Relaxed structures from a DFT study of these cases:
- an O vacancy with added S near the interface of monoclinic HfO2(001) on amorphous SiO2
- an O vacancy near the interface of monoclinic HfO2(001) on amorphous SiO2

They can include metastable forms and reference structures, such as a clean host or a free molecule. Learned potentials proposed many of the starting structures, and made any amorphous part.

A periodic cell (Hf50O177SSi39, charge +1, net moment 1 μB), relaxed in r2SCAN:
267
Lattice="11.4649 0 0 0.1224 11.5557 0 0 0 26.6217" pbc="T T T"
O 0.534 4.089 0.042
O 10.509 1.839 0.085
O 2.911 8.661 0.107
O 7.957 8.831 0.08
O 3.466 11.335 0.073
O 1.212 6.739 0.234
O 6.179 4.174 0.283
O 2.803 2.311 0.503
O 9.657 5.322 0.502
O 0.612 9.324 0.53
O 7.475 0.257 0.614
Hf 5.704 11.406 0.641
O 5.492 7.012 0.75
Hf 3.579 6.795 0.945
Hf 10.015 9.03 0.961
Hf 0.799 2.255 1.198
Hf 7.783 4.514 1.221
Hf 9.149 0.801 1.383
Hf 4.75 3.21 1.365
Hf 2.432 10.126 1.544
Hf 0.148 5.596 1.568
O 3.629 4.916 1.739
Hf 6.849 8.012 1.655
O 1.209 0.334 1.762
O 8.329 2.706 1.788
O 5.867 9.745 1.867
O 10.656 7.375 1.997
O 5.501 1.474 2.357
O 7.776 6.192 2.449
O 10.16 10.712 2.401
O 0.937 3.795 2.525
O 3.315 8.377 2.575
O 10.836 1.774 2.723
O 8.638 8.7 2.708
O 6.321 4.055 2.803
O 1.69 6.297 2.823
O 3.882 10.997 2.765
O 3.577 2.886 3.22
O 10.345 5.142 3.22
O 8.173 0.587 3.276
O 1.279 9.771 3.28
O 5.922 7.618 3.487
Hf 0.243 0.035 3.638
Hf 7.173 2.323 3.653
Hf 2.652 4.651 3.674
Hf 9.526 7.001 3.692
Hf 4.863 9.38 3.725
Hf 4.007 1.086 4.002
Hf 10.888 3.381 4.126
Hf 6.351 5.723 4.144
Hf 1.798 7.96 4.116
Hf 8.708 10.332 4.078
O 1.966 0.835 4.387
O 6.688 10.07 4.433
O 8.879 3.08 4.483
O 4.35 5.449 4.45
O 11.253 7.594 4.565
O 5.9 1.351 5.024
O 1.334 3.678 5.072
O 8.251 5.966 5.101
O 10.586 10.583 5.055
O 3.68 8.289 5.158
O 11.176 1.506 5.325
O 4.399 10.761 5.331
O 6.625 3.825 5.36
O 2.097 6.124 5.402
O 8.98 8.428 5.364
O 3.629 2.083 5.89
O 10.526 4.426 5.939
O 1.399 9.002 5.93
O 8.317 11.333 5.92
O 5.996 6.64 6.041
Hf 6.318 11.002 6.25
Hf 1.624 1.785 6.254
Hf 8.509 4.102 6.311
Hf 3.967 6.431 6.337
Hf 10.881 8.672 6.333
Hf 9.937 0.457 6.695
Hf 5.353 2.795 6.673
Hf 0.795 5.12 6.742
Hf 3.132 9.708 6.729
Hf 7.743 7.392 6.762
O 2.147 11.486 7.023
O 8.995 2.272 7.093
O 4.399 4.585 7.087
O 6.758 9.174 7.084
O 11.356 6.92 7.234
O 6.254 1.094 7.636
O 1.673 3.417 7.663
O 8.614 5.708 7.747
O 10.935 10.328 7.674
O 4.047 8.014 7.772
O 0.127 1.345 7.936
O 4.829 10.572 7.903
O 7.053 3.678 7.962
O 2.485 5.987 8.012
O 9.39 8.265 8.042
O 8.884 0.139 8.534
O 4.32 2.487 8.518
O 2.052 9.37 8.533
O 11.176 4.789 8.586
O 6.719 7.101 8.674
Hf 7.948 1.928 8.868
Hf 3.389 4.303 8.892
Hf 5.741 8.87 8.908
Hf 1.092 11.166 8.871
Hf 10.264 6.587 9.062
Hf 4.812 0.634 9.208
Hf 0.129 2.974 9.294
Hf 7.162 5.261 9.392
Hf 2.531 7.602 9.424
Hf 9.458 9.897 9.394
O 2.763 0.349 9.579
O 7.455 9.626 9.729
O 9.646 2.555 9.789
O 5.135 4.964 9.805
O 0.573 7.142 9.948
O 6.647 0.893 10.243
O 2.031 3.319 10.203
O 11.352 10.169 10.27
O 9.001 5.442 10.37
O 4.51 7.812 10.4
O 7.355 3.357 10.514
O 5.182 10.303 10.492
O 0.458 1.137 10.56
O 2.886 5.69 10.626
O 9.72 7.983 10.742
O 4.382 1.667 10.996
O 2.223 8.826 11.129
Hf 2.414 1.551 11.188
O 11.275 3.935 11.219
O 9.057 11.008 11.194
O 6.753 6.164 11.474
Hf 9.232 3.655 11.563
Hf 4.762 5.931 11.605
Hf 7.131 10.544 11.59
Hf 6.164 2.274 11.782
Hf 0.107 8.287 11.759
Hf 4.024 9.347 11.864
Hf 1.524 4.724 11.989
Hf 10.87 11.551 11.983
O 5.016 3.954 12.423
Hf 8.385 7.074 12.394
O 7.45 8.816 12.391
S 2.237 11.017 12.434
O 1.511 6.934 12.632
O 9.575 1.742 12.719
O 2.531 2.993 12.742
O 10.878 9.779 12.782
O 7.178 0.713 12.879
O 9.36 4.947 13.049
O 4.097 7.659 13.008
O 7.569 3.14 13.057
O 5.243 10.653 13.07
O 10.467 7.07 13.189
O 3.299 5.371 13.303
O 4.792 1.776 13.511
Si 3.954 3.287 13.508
Si 8.218 1.768 13.639
O 0.499 4.822 13.639
Si 2.774 6.883 13.643
O 0.151 0.615 13.752
Si 10.58 5.569 13.926
Si 4.885 0.251 14.203
O 7.884 6.783 14.3
O 1.327 9.791 14.563
O 3.482 0.017 14.943
Si 0.463 11.166 14.968
O 3.803 3.516 15.06
O 2.424 7.436 15.118
O 8.109 1.696 15.256
O 5.971 0.309 15.383
O 10.364 5.273 15.496
O 10.527 10.668 15.601
O 9.358 8.334 15.713
Si 8.132 7.271 15.811
Si 1.787 8.797 15.76
O 1.248 0.248 16.169
Si 6.79 1.425 16.229
O 5.916 2.797 16.441
O 6.777 7.896 16.396
Si 10.403 9.288 16.447
Si 2.885 11.261 16.365
Si 4.517 3.647 16.498
O 0.424 8.606 16.59
O 2.88 9.649 16.607
O 4.631 5.239 16.743
O 8.572 6.189 16.968
Si 10.027 5.487 17.068
O 3.481 0.463 17.582
O 3.457 3.086 17.569
O 11.234 6.399 17.642
O 4.538 7.75 17.629
O 7.139 0.794 17.669
Si 6.066 8.315 17.774
Si 4.043 6.226 17.907
O 9.857 9.635 17.901
O 6.355 9.892 17.892
O 2.43 6.175 18.037
O 9.969 4.245 18.134
Si 3.038 1.79 18.424
O 1.456 1.734 18.694
Si 0.962 6.282 18.73
Si 6.964 11.132 18.733
O 10.763 0.214 19.158
O 4.788 5.705 19.248
O 6.612 7.634 19.151
Si 9.915 10.476 19.267
O 8.357 10.864 19.538
Si 10.653 4.149 19.635
O 0.609 4.949 19.59
O 0.915 7.597 19.645
Si 0.317 1.315 19.772
O 3.882 1.836 19.783
O 5.794 11.438 19.791
Si 6.047 6.385 20.01
O 10.902 2.626 20.074
O 7.263 5.357 20.244
O 10.59 9.494 20.367
O 1.786 9.906 20.477
Si 0.581 8.809 20.625
Si 4.72 0.803 20.696
O 9.722 4.8 20.792
O 1.069 0.791 21.119
Si 8.266 4.957 21.453
O 5.446 6.798 21.465
Si 2.14 11.09 21.547
O 3.72 11.484 21.505
O 5.761 1.657 21.572
O 5.202 4.169 21.994
O 7.726 3.537 22.078
O 0.56 8.307 22.163
Si 6.228 2.969 22.366
Si 5.031 5.683 22.561
O 8.263 6.148 22.586
O 1.696 10.524 23.019
O 3.545 5.824 23.116
Si 0.746 9.254 23.454
O 6.013 5.828 23.84
O 6.101 2.489 23.918
Si 7.417 6.591 23.919
O 10.782 9.758 23.991
O 7.155 8.161 24.2
O 10.167 0.677 24.306
O 11.223 2.993 24.401
O 1.744 4.632 24.372
O 8.294 10.422 24.488
O 3.562 1.447 24.577
Si 3.239 5.171 24.572
O 1.37 8.364 24.638
O 10.764 5.531 24.739
Si 9.825 10.756 24.797
Si 4.841 2.442 24.902
O 4.178 3.902 24.966
Si 0.347 4.356 25.049
Si 11.106 1.612 25.183
O 8.194 6.027 25.231
Si 7.293 9.397 25.256
O 1.148 1.092 25.653
O 3.462 6.234 25.711
Si 9.716 6.23 25.744
O 5.961 10.183 25.693
Si 2.781 1.109 25.96
O 10.173 7.735 26.004
Si 1.41 8.221 26.227
O 5.245 1.831 26.37
O 9.987 10.776 26.42

A periodic cell (Hf50O177SSi39, charge +1, net moment 1 μB), relaxed in r2SCAN:
267
Lattice="11.4649 0 0 0.1224 11.5557 0 0 0 26.6217" pbc="T T T"
O 10.504 1.864 0.117
O 0.539 4.102 0.063
O 2.923 8.658 0.148
O 7.964 8.837 0.102
O 3.463 11.338 0.086
O 1.195 6.755 0.237
O 6.192 4.165 0.278
O 2.808 2.315 0.508
O 9.677 5.347 0.525
O 0.625 9.343 0.548
O 7.492 0.272 0.625
Hf 5.722 11.421 0.628
O 5.479 7.011 0.819
Hf 3.561 6.796 1.01
Hf 10.025 9.049 0.983
Hf 0.805 2.271 1.219
Hf 7.785 4.534 1.223
Hf 4.756 3.209 1.346
Hf 9.155 0.821 1.409
Hf 0.154 5.613 1.584
Hf 2.442 10.142 1.568
Hf 6.851 8.033 1.677
O 1.219 0.354 1.786
O 8.338 2.73 1.801
O 3.636 4.898 1.754
O 5.865 9.77 1.876
O 10.666 7.397 2.016
O 5.51 1.491 2.345
O 10.167 10.733 2.427
O 0.945 3.816 2.541
O 7.787 6.213 2.457
O 3.328 8.407 2.608
O 10.847 1.793 2.75
O 8.644 8.724 2.737
O 6.328 4.08 2.8
O 1.734 6.325 2.803
O 3.881 11.017 2.795
O 3.588 2.894 3.234
O 10.367 5.17 3.246
O 8.181 0.612 3.301
O 1.277 9.79 3.294
O 5.95 7.656 3.522
Hf 0.251 0.053 3.663
Hf 7.176 2.353 3.659
Hf 2.667 4.662 3.68
Hf 9.535 7.025 3.714
Hf 4.876 9.409 3.747
Hf 4.012 1.104 4.018
Hf 10.897 3.401 4.145
Hf 6.363 5.745 4.147
Hf 1.807 7.983 4.129
Hf 8.717 10.358 4.107
O 1.97 0.849 4.413
O 4.358 5.493 4.439
O 8.885 3.107 4.488
O 6.701 10.106 4.455
O 11.261 7.62 4.585
O 5.908 1.377 5.032
O 1.343 3.7 5.083
O 8.256 5.992 5.106
O 10.598 10.608 5.091
O 3.685 8.316 5.174
O 11.181 1.527 5.36
O 6.626 3.85 5.354
O 2.099 6.151 5.387
O 8.993 8.457 5.402
O 4.412 10.782 5.36
O 3.634 2.091 5.906
O 1.406 9.036 5.938
O 10.531 4.446 5.957
O 8.332 11.346 5.963
O 6.004 6.658 6.059
Hf 1.631 1.803 6.277
Hf 8.511 4.125 6.312
Hf 3.971 6.463 6.335
Hf 6.329 11.026 6.278
Hf 10.895 8.71 6.356
Hf 9.948 0.478 6.741
Hf 5.359 2.815 6.677
Hf 0.804 5.158 6.734
Hf 3.139 9.733 6.746
Hf 7.736 7.429 6.781
O 4.375 4.594 7.047
O 8.99 2.281 7.098
O 6.762 9.213 7.118
O 2.152 11.511 7.058
O 11.361 6.962 7.247
O 6.26 1.114 7.654
O 1.665 3.452 7.662
O 8.614 5.743 7.735
O 10.942 10.339 7.732
O 4.052 8.046 7.777
O 7.057 3.704 7.944
O 4.828 10.596 7.943
O 0.138 1.357 7.98
O 2.482 6.035 7.98
O 9.393 8.295 8.12
O 4.326 2.506 8.527
O 2.041 9.389 8.537
O 8.915 0.169 8.618
O 11.204 4.851 8.588
O 6.731 7.161 8.685
Hf 7.942 1.963 8.882
Hf 3.394 4.339 8.868
Hf 1.103 11.169 8.908
Hf 5.726 8.911 8.958
Hf 10.302 6.637 9.087
Hf 4.815 0.658 9.235
Hf 0.127 3.026 9.286
Hf 7.177 5.31 9.353
Hf 2.549 7.624 9.429
Hf 9.451 9.909 9.474
O 2.756 0.356 9.625
O 5.165 5.037 9.698
O 9.638 2.639 9.756
O 7.441 9.667 9.795
O 0.568 7.239 9.995
O 2.033 3.335 10.193
O 6.658 0.919 10.262
O 9.013 5.54 10.334
O 4.464 7.867 10.382
O 11.344 10.246 10.388
O 7.352 3.418 10.501
O 2.907 5.688 10.522
O 0.455 1.208 10.626
O 5.135 10.31 10.579
O 9.781 8.072 10.902
O 4.401 1.692 11.002
O 2.191 8.92 11.133
Hf 2.451 1.6 11.207
O 11.247 3.994 11.17
O 9.051 10.97 11.323
Hf 9.209 3.791 11.528
Hf 4.79 5.973 11.529
O 6.797 6.228 11.464
Hf 7.053 10.574 11.663
Hf 6.166 2.328 11.796
Hf 10.648 0.209 11.914
Hf 1.523 4.716 11.94
Hf 0.239 8.309 11.857
Hf 3.924 9.363 11.987
O 5.058 4.013 12.291
O 1.55 6.751 12.433
Hf 8.401 7.137 12.438
O 9.44 1.909 12.476
O 7.436 8.864 12.467
S 2.331 11.26 12.733
O 2.552 3.026 12.755
O 7.176 0.777 12.896
O 4.214 7.538 12.902
O 9.392 5.1 13.025
O 7.534 3.249 13.098
O 11.299 10.01 13.06
O 5.238 10.725 13.097
O 3.332 5.32 13.151
O 10.585 7.19 13.313
O 4.803 1.903 13.513
Si 3.951 3.572 13.451
Si 8.212 1.866 13.604
O 0.484 4.79 13.602
Si 2.775 6.923 13.565
O 10.943 0.76 13.836
O 2.172 8.625 13.785
Si 10.64 5.633 13.95
Si 4.882 0.386 14.174
O 7.963 6.858 14.365
Si 11.363 10.913 14.501
O 3.443 0.121 14.881
O 4.064 3.799 15.004
O 8.152 1.71 15.219
O 2.573 6.802 15.21
O 5.941 0.361 15.376
Si 1.982 8.325 15.403
O 10.178 10.311 15.392
O 10.454 5.336 15.526
O 1.156 11.061 15.501
Si 8.06 7.091 15.949
O 0.449 8.372 15.884
Si 2.67 10.96 16.034
Si 6.843 1.421 16.206
O 2.928 9.372 16.195
O 9.249 8.136 16.269
Si 10.517 9.069 16.383
O 5.992 2.779 16.498
Si 4.562 3.568 16.507
O 6.656 7.642 16.484
O 8.467 5.854 16.949
O 4.643 5.05 17.108
Si 10.025 5.416 17.092
O 3.39 2.714 17.214
O 2.861 0.122 17.418
O 7.206 0.703 17.602
O 4.408 7.679 17.659
O 11.113 6.451 17.75
Si 5.931 8.252 17.779
O 6.237 9.84 17.75
O 10.716 9.65 17.854
Si 3.94 6.166 18.047
O 10.076 4.146 18.127
O 2.328 6.072 18.053
Si 2.895 1.545 18.196
Si 7.047 10.979 18.585
O 1.395 1.81 18.708
Si 0.896 6.272 18.786
O 8.513 10.509 19.111
O 6.467 7.719 19.224
Si 10.131 10.389 19.163
O 10.744 0.264 19.289
O 3.967 1.462 19.379
O 4.59 5.854 19.497
Si 10.638 4.128 19.681
O 0.558 4.975 19.689
O 0.979 7.598 19.674
O 6.067 11.315 19.828
Si 0.335 1.349 19.85
Si 5.941 6.487 20.129
O 10.923 2.644 20.22
O 7.16 5.442 20.268
O 10.634 9.459 20.39
Si 4.811 0.69 20.513
O 1.825 9.91 20.471
O 9.618 4.805 20.738
Si 0.635 8.804 20.653
O 1.185 0.811 21.132
O 5.665 1.78 21.326
Si 8.185 4.977 21.435
O 3.826 11.436 21.41
Si 2.237 11.084 21.527
O 5.471 6.899 21.629
O 7.64 3.546 22.023
O 5.133 4.239 22.009
O 0.628 8.323 22.195
Si 6.131 2.987 22.267
O 8.238 6.125 22.61
Si 5.016 5.728 22.651
O 1.81 10.528 23.01
O 3.534 5.889 23.202
Si 0.828 9.289 23.47
O 5.994 2.393 23.78
O 6.018 5.788 23.922
Si 7.414 6.57 23.955
O 10.875 9.825 24.006
O 7.149 8.141 24.229
O 10.139 0.707 24.337
O 11.203 3.012 24.428
O 1.751 4.609 24.395
O 8.344 10.373 24.486
O 3.509 1.432 24.574
Si 3.235 5.162 24.623
O 1.424 8.393 24.662
O 10.784 5.559 24.76
Si 9.858 10.762 24.813
Si 4.809 2.407 24.855
O 4.188 3.884 24.954
Si 0.348 4.367 25.071
Si 11.088 1.633 25.211
O 8.213 6.025 25.262
Si 7.316 9.387 25.266
O 1.126 1.1 25.683
O 5.992 10.197 25.688
O 3.458 6.186 25.795
Si 9.734 6.254 25.765
Si 2.762 1.106 25.974
O 10.176 7.766 26.012
Si 1.424 8.238 26.249
O 5.252 1.82 26.324
O 10.002 10.788 26.439

A periodic cell (Hf50O177SSi39), relaxed in r2SCAN:
267
Lattice="11.4649 0 0 0.1224 11.5557 0 0 0 26.6217" pbc="T T T"
O 10.515 1.855 0.111
O 0.543 4.095 0.061
O 2.94 8.646 0.143
O 7.976 8.822 0.09
O 3.48 11.332 0.075
O 1.205 6.747 0.229
O 6.221 4.157 0.268
O 2.83 2.312 0.494
O 9.686 5.348 0.506
O 0.643 9.339 0.541
O 7.513 0.261 0.62
Hf 5.743 11.419 0.627
O 5.489 7.006 0.821
Hf 3.571 6.787 1.028
Hf 10.041 9.044 0.98
Hf 0.821 2.266 1.213
Hf 7.808 4.526 1.226
Hf 4.784 3.2 1.333
Hf 9.174 0.815 1.41
Hf 0.173 5.61 1.582
Hf 2.468 10.138 1.566
O 3.669 4.884 1.749
Hf 6.868 8.023 1.675
O 1.243 0.351 1.771
O 8.361 2.722 1.79
O 5.889 9.764 1.865
O 10.685 7.393 2.002
O 5.535 1.483 2.322
O 10.191 10.728 2.416
O 0.973 3.812 2.532
O 7.81 6.209 2.452
O 3.355 8.407 2.603
O 10.868 1.793 2.731
O 8.665 8.721 2.726
O 6.353 4.073 2.795
O 1.773 6.324 2.781
O 3.91 11.016 2.786
O 3.625 2.891 3.227
O 10.398 5.176 3.24
O 8.212 0.613 3.303
O 1.307 9.792 3.286
O 5.976 7.654 3.518
Hf 0.277 0.057 3.655
Hf 7.207 2.357 3.666
Hf 2.701 4.658 3.676
Hf 9.561 7.03 3.716
Hf 4.907 9.411 3.748
Hf 4.045 1.102 4.021
Hf 10.925 3.401 4.141
Hf 1.84 7.984 4.131
Hf 8.741 10.351 4.108
Hf 6.393 5.742 4.151
O 2.002 0.857 4.391
O 4.39 5.487 4.432
O 6.725 10.108 4.445
O 8.911 3.13 4.461
O 11.293 7.627 4.566
O 5.943 1.377 5.027
O 1.378 3.704 5.067
O 8.291 5.993 5.098
O 10.629 10.612 5.073
O 3.721 8.321 5.166
O 11.206 1.531 5.318
O 6.659 3.851 5.355
O 2.136 6.157 5.369
O 9.025 8.457 5.389
O 4.445 10.789 5.354
O 3.671 2.092 5.908
O 1.443 9.036 5.928
O 10.567 4.429 5.958
O 6.038 6.655 6.05
O 8.362 11.314 5.964
Hf 1.657 1.816 6.259
Hf 8.542 4.126 6.32
Hf 4.004 6.465 6.337
Hf 6.359 11.023 6.29
Hf 10.928 8.718 6.352
Hf 9.977 0.488 6.723
Hf 5.396 2.817 6.692
Hf 0.842 5.172 6.735
Hf 3.175 9.739 6.749
Hf 7.769 7.425 6.787
O 8.967 2.256 7.033
O 2.18 11.516 7.02
O 4.427 4.602 7.052
O 6.787 9.203 7.103
O 11.402 6.977 7.226
O 1.714 3.457 7.643
O 6.306 1.113 7.658
O 8.647 5.737 7.727
O 10.981 10.347 7.713
O 4.089 8.049 7.762
O 0.17 1.382 7.897
O 4.876 10.604 7.949
O 7.089 3.712 7.958
O 2.524 6.032 7.963
O 9.427 8.289 8.102
O 2.094 9.416 8.53
O 8.98 0.197 8.611
O 4.402 2.531 8.553
O 11.283 4.896 8.573
O 6.763 7.157 8.68
Hf 7.985 1.982 8.89
Hf 3.448 4.353 8.885
Hf 1.159 11.217 8.879
Hf 5.75 8.908 8.964
Hf 10.341 6.639 9.098
Hf 4.89 0.677 9.267
Hf 0.185 3.041 9.251
Hf 7.222 5.31 9.378
Hf 2.572 7.631 9.429
Hf 9.493 9.912 9.444
O 2.838 0.398 9.55
O 9.66 2.805 9.598
O 5.207 5.056 9.741
O 7.476 9.665 9.767
O 0.588 7.251 9.995
O 2.092 3.348 10.175
O 6.747 0.939 10.293
O 9.048 5.569 10.332
O 11.396 10.24 10.345
O 4.495 7.887 10.37
O 0.48 1.232 10.46
O 2.952 5.706 10.514
O 7.385 3.438 10.552
O 5.178 10.333 10.596
O 9.817 8.082 10.925
O 4.496 1.653 11.067
O 11.312 4.01 11.131
O 2.195 8.867 11.086
Hf 2.523 1.58 11.185
O 9.126 10.924 11.251
Hf 9.272 3.769 11.526
Hf 4.831 6.029 11.549
O 6.836 6.279 11.493
Hf 7.128 10.565 11.648
Hf 10.763 0.154 11.813
Hf 6.314 2.297 11.918
Hf 1.578 4.699 11.916
Hf 0.294 8.324 11.896
Hf 3.848 9.504 11.965
O 9.668 1.869 12.16
O 5.209 4.043 12.379
O 1.555 6.712 12.395
Hf 8.467 7.159 12.45
O 7.489 8.885 12.502
S 2.064 11.361 12.611
O 2.656 3.071 12.705
O 7.356 0.652 12.898
O 4.145 7.677 12.888
O 9.416 5.134 13.003
O 7.867 3.032 13.102
O 3.414 5.393 13.139
O 11.076 10.023 13.122
O 5.07 10.792 13.15
O 10.644 7.186 13.341
Si 4.04 3.564 13.457
Si 2.76 6.958 13.521
Si 8.573 1.576 13.621
O 4.867 1.942 13.571
O 0.508 4.749 13.583
O 1.914 8.637 13.679
O 10.004 0.591 13.95
Si 10.678 5.615 13.938
Si 4.74 0.423 14.256
O 8.051 6.918 14.414
Si 10.904 10.854 14.541
O 3.316 0.342 15.012
O 3.989 3.819 15.015
O 8.111 1.67 15.24
O 2.561 6.926 15.17
Si 1.82 8.387 15.307
O 0.809 11.27 15.303
O 5.867 0.341 15.395
O 10.499 5.304 15.521
O 9.908 10.116 15.524
O 0.322 8.314 15.885
Si 2.328 11.147 15.902
Si 8.039 7.001 16.012
O 2.647 9.56 16.041
Si 6.801 1.415 16.175
O 5.927 2.772 16.491
Si 4.507 3.568 16.51
O 6.609 7.514 16.523
Si 10.43 8.951 16.52
O 9.173 8.002 16.602
O 8.434 5.668 16.892
O 4.586 5.056 17.12
Si 10.014 5.326 17.071
O 3.328 2.734 17.237
O 2.312 0.241 17.356
O 7.141 0.718 17.606
O 4.345 7.717 17.623
O 6.265 9.817 17.71
O 11.048 6.397 17.774
Si 5.891 8.244 17.76
O 10.787 9.651 17.91
O 2.265 6.09 18.04
Si 3.876 6.197 18.021
O 10.111 4.06 18.116
Si 2.759 1.561 18.17
Si 7.05 10.972 18.558
Si 0.843 6.26 18.797
O 1.402 2.013 18.907
O 8.54 10.538 19.069
O 3.939 1.204 19.194
O 6.386 7.753 19.235
Si 10.153 10.429 19.179
O 10.777 0.304 19.291
O 4.5 5.912 19.493
Si 10.61 4.11 19.691
O 0.526 4.969 19.722
O 0.905 7.601 19.669
O 6.098 11.253 19.849
Si 0.316 1.397 19.94
Si 5.861 6.515 20.124
O 7.073 5.457 20.235
O 10.851 2.653 20.332
Si 4.788 0.631 20.432
O 10.626 9.517 20.436
O 1.819 9.9 20.477
O 9.543 4.834 20.667
Si 0.613 8.812 20.659
O 1.148 0.789 21.202
O 5.558 1.838 21.174
Si 8.117 4.981 21.378
O 3.818 11.435 21.399
Si 2.234 11.069 21.538
O 5.422 6.916 21.636
O 7.575 3.538 21.944
O 5.08 4.258 21.994
Si 6.062 2.981 22.18
O 0.624 8.31 22.195
O 8.198 6.117 22.564
Si 4.99 5.739 22.657
O 1.841 10.493 23.022
O 3.517 5.904 23.229
Si 0.843 9.267 23.473
O 5.942 2.334 23.675
O 6.012 5.786 23.913
Si 7.412 6.565 23.93
O 10.896 9.818 24.007
O 7.151 8.135 24.214
O 10.15 0.696 24.329
O 11.196 3.007 24.426
O 1.77 4.56 24.402
O 8.361 10.357 24.475
O 3.5 1.419 24.558
Si 3.245 5.14 24.636
O 10.814 5.561 24.75
O 1.437 8.366 24.66
Si 4.813 2.379 24.813
Si 9.873 10.751 24.809
O 4.222 3.869 24.921
Si 0.356 4.355 25.069
Si 11.095 1.624 25.207
O 8.24 6.019 25.215
Si 7.328 9.377 25.259
O 1.136 1.097 25.675
Si 9.751 6.254 25.747
O 6.009 10.194 25.677
O 3.465 6.145 25.82
Si 2.772 1.099 25.968
O 10.189 7.766 25.997
Si 1.44 8.229 26.25
O 5.278 1.809 26.281
O 10.017 10.78 26.431
